First-principles data

Calculations on F on O's site next to F on O's site in monoclinic ZrO2 (P21/c) (charge +1, spin 1/2, on the O site with 3 Zr at a mean 2.09 Å and the O site with 3 Zr at a mean 2.09 Å, about C1 symmetry, nucleus: Zr with 7 O at 2.07 to 2.30 Å, 3.33 Å from the atom with the most spin) with r²SCAN on HSE06 geometries (remark: hardly checked against measurements for such a metal; the orbital term is left out, and may be large; the isotropic part lacks core polarization; in a test radical the isotropic part was over 25% off the all-electron value) yield a Zr-91 spin-dipolar hyperfine constant A_dip (A∥ = A_iso + 2A_dip) of -1.29 MHz.